DFT results

clean tungsten (110) surface, (cyclopentadienyl)tris(dimethylamido)hafnium adsorbed on a full inhibitor layer of trimethylamine (bound by NMe3 → C3H8N* + ½ H2; 3.4 per nm²), simulation cell cross-section 1.48 nm²
functional: optB88-vdW//r2SCAN+rVV10
remark: not checked against measurements
molecular adsorption energy (negative if bound): -0.87 eV

amorphous SiO2 with 4.1 OH per nm², 1-hexyne adsorbed, 1.45 nm² cell
functional: optB88-vdW//r2SCAN+rVV10
remark: not checked against measurements; one patch of a glass that a learned potential made; the slab has a lower form
molecular adsorption energy (negative if bound): -1.14 eV

a-Si3N4 slab terminated by NH2 (4.3 nm⁻²) and NH (4.3 nm⁻²), Mo(CO)6 adsorbed on a full inhibitor layer of CF3COOH (bound by CF3COOH + NH2* → C2O2F3* + NH3; 3.4 per nm²), less one molecule per cell,, simulation cell cross-section 1.16 nm²
functional: HSE06-D3(BJ)//r2SCAN+rVV10
remark: not checked against measurements; one patch of a glass that a learned potential made; the slab has a lower form
molecular adsorption energy (negative if bound): -0.66 eV